Calculated properties

r²SCAN+rVV10 gives β-Si<sub>3</sub>N<sub>4</sub>(0001) with 6.0 NH<sub>2</sub> and 6.0 NH per nm², after Br-for-NH<sub>2</sub> exchange at 4.0 per nm² (1.50 nm² supercell) a highest occupied level of the slab's upper half (relative to vacuum) of -5.91 eV and a lowest unoccupied level of the slab's upper half (relative to vacuum) of -1.00 eV. r²SCAN+rVV10 gives a rearranged form of bare monoclinic HfO2(001), after replacing 11.4 O per nm² by S (1.05 nm² supercell) (remark: a rebuilt layer, which a real surface needn't reach) a highest occupied level of the slab's upper half (relative to vacuum) of -7.11 eV and a lowest unoccupied level of the slab's upper half (relative to vacuum) of -5.04 eV. r²SCAN+rVV10 gives initially bare α-Al<sub>2</sub>O<sub>3</sub>(0001) with 10.2 × 10¹⁴ O atoms/cm² each replaced by 2 F (1.37 nm² supercell) (remark: a rebuilt layer, which a real surface needn't reach) a highest occupied level of the slab's upper half (relative to vacuum) of -9.16 eV and a lowest unoccupied level of the slab's upper half (relative to vacuum) of -2.38 eV. HSE06//r²SCAN+rVV10 predicts that the AlN (0001) face bearing NH<sub>3</sub> on one in four first-layer Al atoms and NH<sub>2</sub> on all the others, once F has displaced 9.0 NH<sub>2</sub>/nm² (1.00 nm² supercell) (remark: the polar slab has an unscreened field) has a highest occupied level of the slab's upper half (relative to vacuum) of -8.35 eV. r²SCAN+rVV10 predicts that the 2×1 dimer-reconstructed (100) face of Si<sub>0.5</sub>Ge<sub>0.5</sub>, with one Cl bonded to each dimer atom, once it has adsorbed 6.5 × 10¹⁴ O cm⁻² (1.23 nm² supercell) (remark: a rebuilt layer, which a real surface needn't reach; one random arrangement of the alloy; this method missed its lab check on level shifts) has a highest occupied level of the slab's upper half (relative to vacuum) of -6.09 eV and a lowest unoccupied level of the slab's upper half (relative to vacuum) of -4.63 eV.